1. orthorhombic InPdAgO₄ (space group Imma): r²SCAN volume 13.2 Å³ per atom